Computed values

Within r2SCAN+rVV10, CaHf3N4 (space group R-3m) is found to have a formation energy per atom of -1.97 eV/atom.

ScIrTe (space group F-43m) was studied in DFT (r2SCAN), where its bulk modulus B equals 133 GPa.